First-principles data

boron arsenide (BAs) (space group F-43m), C substituting for B at the (111) coherent twin boundary, a rotation twin, charge +1 by HSE06 on r²SCAN geometries (VASP) (remark: not checked against measurements; uncertain by about 0.005 eV from the potential step across the fault) → dopant segregation energy at the site closest to the fault plane, taken from the side of the polar fault with the lower dopant energy, negative values meaning segregation is favored 0.013 eV